Computed values

| crystal | space group | system | theory | remark | result |
|---|---|---|---|---|---|
| near-interfacial V_O in an amorphous ZrO2/Al2O3 bilayer, both layers amorphous | - | at a depth of 3.0 Å in amorphous Al2O3 from interface 1, 3-fold coordinated by Al | r2SCAN | one site in one model; a metastable level in HSE06; the glass itself may hold the carrier; the same calculation in HSE06 missed its lab check | Et − Ev (+1/0), a-ZrO2 3.21 eV |
| amorphous Si4O5N2 | - | one NO molecule | r2SCAN on r2SCAN+rVV10 geometries | not checked against measurements; a learned potential made the glass; the search can miss sites where the gas takes an electron or reacts; in some cells a structure isn't fully relaxed | incorporation energy at the lowest-energy site (relative to the isolated gas species, negative if bound, median of 5 supercells) -0.04 eV |
| a parallel bilayer of boron phosphide on WS2 with its upper layer shifted 7/12 of the cell's long diagonal from AbA Ab stacking | - | sites lettered from the bottom, anions in capitals, strained to a common lattice, AbA Bc is at 1/3 | r2SCAN+rVV10 | not checked against measurements | energy relative to AbA Bc stacking 33.82 meV per unit cell; van der Waals gap (distance between facing atomic planes) 3.624 Å; potential step (top vacuum minus bottom vacuum) 119.1 mV |
| amorphous SiO2 between (111)-oriented platinum electrodes | - | the stack's interface 2 | PBEsol | one small model of the interface; the same calculation in HSE06 failed its lab check | electron Schottky barrier height at the metal/oxide interface 3.34 eV |
| amorphous In-Ga-Zn oxide (In:Ga:Zn = 3:2:1) | - | nearest metal to an H on metal at an O vacancy holding one H (charge +1) | r2SCAN | such values missed their lab check, which had only other elements; a learned potential made the glass; some sites include a lasting rearrangement of the glass | mean magnitude of the ¹¹⁵In quadrupolar coupling constant C_Q over 5 sites where that atom is In 206 MHz; magnitude of the ¹¹⁵In NQCC C_Q, lowest of 5 In-occupied sites 79 MHz; max abs(C_Q) for ¹¹⁵In over 5 sites where that atom is In 340 MHz; spread (1 s.d.) in the absolute value of the nuclear quadrupole coupling constant C_Q of ¹¹⁵In among 5 sites where the atom is indium 105 MHz |
| polar o-ZrO2 with 6.25% of the cations replaced by Ti | - | (001)-oriented film at -1% epitaxial strain, biaxial, one Zr30Ti2O64 special quasirandom structure, uniform switching through the Pbcm phase, oxygen ions passing through the cation planes | PBEsol | not checked against measurements | transition-state energy for polarization switching, relative to the initial polar state 117.7 meV per formula unit; energy of the switched state referenced to the as-built state, dopants staying on the same sites 0.2 meV per formula unit; spontaneous polarisation along c, taken as half the switched charge 65.8 μC cm⁻² |
| amorphous In-Ga mixed oxide with a molar In-to-Ga ratio of 1:1 | - | Ga atom (bonded to 4 O; 2.71 Å from the defect) at an O vacancy (charge +2; the missing O was bonded to 2 In and 1 Ga; nearest metals Ga at 2.5 Å, In at 2.5 Å, In at 2.6 Å, Ga at 2.7 Å and In at 3.4 Å) | HSE06 on r2SCAN geometries | such values missed their lab check; a learned potential made the glass; the sign means little, as η is near 1 | NQCC C_Q for Ga-71 14.7 MHz |
| amorphous Ga-Zn mixed oxide with a molar Ga-to-Zn ratio of 5:1 | - | O atom (bonded to 3 Ga; 3.71 Å from the defect) at interstitial H (charge -1; as a hydroxyl; nearest metals Ga at 2.4 Å, Ga at 2.4 Å, Zn at 2.9 Å, Ga at 2.9 Å and Ga at 3.3 Å) | HSE06 on r2SCAN geometries | such values missed their lab check; a learned potential made the glass; metals trap two of the electrons, and in HSE06 such forms are almost never as stable as charge +1 | ¹⁷O quadrupolar coupling constant C_Q 4.96 MHz |
| C36 TiCr2 | - | at the r2SCAN equilibrium geometry | r2SCAN + Boltzmann transport with a constant mean free path | this method missed its lab check; the mean Hall coefficient's sign depends on the scattering that is assumed; the bands' parts of the mean Hall coefficient nearly cancel, so unequal scattering could change even its sign | 295 K ordinary Hall coeff. (low field, B along a, − for electrons, + for holes) -2.65 ×10⁻¹⁰ m³/C; ordinary weak-field Hall coefficient at 295 K with the field along the c axis (negative for electron-like carriers) 3.96 ×10⁻¹⁰ m³/C; 295 K ordinary Hall coeff. (low field, avg. over directions, − for electrons, + for holes) -0.447 ×10⁻¹⁰ m³/C |
| CH3C* + O* -> CH2C* + OH* on Ir (211) | - | - | harmonic transition-state theory on rev-vdW-DF2 | this method missed its lab check on barriers | log10 of the forward rate coefficient in s⁻¹ per surface site at 200 °C, for unit coverages of the reactants -0.4; log10 of the forward rate coefficient in s⁻¹ per surface site at 300 °C, for unit coverages of the reactants 1.8; log10 of the forward rate coefficient in s⁻¹ per surface site at 400 °C, for unit coverages of the reactants 3.4; log₁₀(k_−1/s⁻¹), reverse step, per site with θ = 1 for each reacting adsorbate, T = 300 °C 3.3 |
| Mg2Ru5B4 | Pbam | r2SCAN structure, axes c < a < b | LAK + Boltzmann transport with a constant mean free path | the same calculation in r2SCAN missed its lab check; a component's sign depends on the scattering that is assumed; so anisotropic that a polycrystal's value can lie far from the mean | 295 K ordinary Hall coeff. (low field, B along a, − for electrons, + for holes) 4.41 ×10⁻¹⁰ m³/C; low-field Hall coefficient R0 for H ∥ b at T = 295 K 5.01 ×10⁻¹⁰ m³/C; ordinary weak-field Hall coefficient at 295 K with the field along the c axis (negative for electron-like carriers) -2.78 ×10⁻¹⁰ m³/C; 295 K ordinary Hall coeff. (low field, avg. over directions, − for electrons, + for holes) 2.22 ×10⁻¹⁰ m³/C |
| FSG (SiOF) with 7 at.% F (modeled as Si36F8O68) | - | reaction Si-O + NH3 → Si-NH2 + H-O of one molecule with one Si-O bond, one 1.63 Å bond screened for low saddle-point and product energies, nearest neighbours 4 O for the attacked Si and 2 Si for the leaving O, whose bond angle is 123° | r2SCAN+rVV10 | the glass is a bond-switching model | ΔE_ZPE at the TS (vs. free gas + empty glass) 0.08 eV; ZPE correction to ΔE_rxn (relative to the separated gas molecule and glass) 0.09 eV |
| single Ru atom adsorbed on Ti(0001) at a biaxial strain of −3% | - | - | transition-state theory on PBEsol | not checked against measurements; probably depends on the cell's size; the clean slab's structure differs between functionals | per-path rate constant for hopping in the lowest-barrier direction at 25 °C 2.2e+06 s⁻¹; per-path rate constant for hopping in the lowest-barrier direction at 100 °C 3.6e+07 s⁻¹; per-path rate constant for hopping in the lowest-barrier direction at 250 °C 8.6e+08 s⁻¹; per-path rate constant for hopping in the lowest-barrier direction at 400 °C 5e+09 s⁻¹ |
| a-SiO2 with a surface OH coverage of 4.1 per nm² | - | reaction [C2H3O2]* + RuCp2 → C5H5* + [C2H3O2]Ru(C5H5) (RuCp2 = bis(cyclopentadienyl)ruthenium) at a full inhibitor layer of acetic acid (bound by AcOH + OH* → C2H3O2* + H2O; 3.4 per nm²), less one molecule per cell,, supercell area 1.45 nm², p_gas = 10 Pa | transition-state theory on optB88-vdW//r2SCAN+rVV10 | not checked against measurements; from a constrained structure, not a true saddle; one patch of a glass that a learned potential made; the slab has a lower form; with estimated vibrations | log10 of the site-normalised net rate (s⁻¹) at 150 °C, parallel reactions not considered -24.8; log10 of the site-normalised net rate (s⁻¹) at 250 °C, parallel reactions not considered -20.3; log10 of the site-normalised net rate (s⁻¹) at 350 °C, parallel reactions not considered -16.8 |
| bixbyite In2O3 | Ia-3 | N on O's site, charge 0, spin 1/2, about C1 symmetry, nucleus: O with 4 In at 2.17 to 2.21 Å, 2.84 Å from the atom with the most spin | DD-PBE0 on HSE06 geometries | - | a_iso(¹⁷O) -10.2 MHz; axial component of the ¹⁷O hyperfine tensor, (A∥ − A_iso)/2 -6.44 MHz; ¹⁷O nuclear quadrupole coupling e²Qq/h 0.94 MHz; atomic spin population (Voronoi partitioning) 0.035 electrons |
| InGaZnO4 | P2/m | P_O center, ordered cations, at the O site with nearest neighbours 3 In + 1 Zn (d_avg = 2.12 Å), spin moment 1 μB in the +6 charge state and 0 μB in the +5 charge state | r2SCAN | it has rearranged away from the named sites; one charge is never the lowest (negative U); an unsure charge correction; one charge would lose its carrier to a band; from an extrapolated curve; such values missed their lab check | ΔE_rel at q = +6, initial geometry q = +5 0.84 eV; HR factor, q = +6, starting at the q = +5 geometry 36 |